First-principles data

At the DFT-r2SCAN level, Ba2Pt4GaGe3 in P-4m2 shows an interband ε2 (3 eV) of 7.2 and an interband ε2 (5 eV) of 6.4.
According to r2SCAN+rVV10, PrAs in Fm-3m (remark: metallic, and in good metals electrons carry most of the heat) has a bulk over shear modulus of 1.50, a longitudinal sound speed of 4.71 km/s, a transverse sound speed of 2.80 km/s, a mean sound speed of 3.10 km/s, a Debye temperature of 304 K and a minimum lattice thermal conductivity of 0.62 W/(m K).
According to DFT-r2SCAN, Ca2PaIr2 in C2/c has a states at Fermi level with spin-orbit coupling of 0.43 per eV per atom.
According to DFT-r2SCAN, SrNiPdSi2 in I-4m2 has a wavelength (dip in reflectance) of 480 nm and a reflectance (dip in reflectance) of 36 %.
At the DFT-r2SCAN level, RbK2AmV2O8 in P-3m1 shows a field gradient Vzz (Rb) of -2.65 ×10²¹ V/m², a field gradient's asymmetry (Rb) of 0.00, a quadrupole coupling size (Rb) of 8.57 MHz, a highest NQR line (Rb) of 4.28 MHz, a field gradient Vzz (K) of -1.00 ×10²¹ V/m² and a field gradient's asymmetry (K) of 0.00.
At the DFT-HSE06 level, C5H5N9 in P-1 shows a calculated band gap of 3.75 eV.
At the DFT-r2SCAN level, FeCoIrZn in F-43m shows a site moments (Fe) of 3.10 μB, a site moments (Co) of 1.74 μB, a site moments (Ir) of 0.41 μB and a site moments (Zn) of -0.04 μB.
According to DFT-HSE06, CaSO3 in Ama2 has a calculated band gap of 6.32 eV.